Calculations on a surface O atom (bonded to H and Si, and to Al of the adsorbate; level with the adsorbate-free surface's top heavy atom) beside the adsorbed product of the step O-AlCl2* + NH3 → O-AlCl(NH2)* + HCl (earlier: AlCl3 monomer binds at O-H and loses Cl as HCl) on SiO2(101) (α-cristobalite, single SiOH: 4.9 nm⁻²) (at a coverage of 0.61/nm²) with HSE06 ΔSCF on r2SCAN+rVV10 geometries (remark: its lab check passed, but had no case like this; the product may have lower forms) yield an EB(O 1s) (adsorbate-free surface E_vac = 0, calibrated to one experimental line) of 540.44 eV and an O 1s chemical shift referenced to the substrate's own O 1s line of 2.49 eV.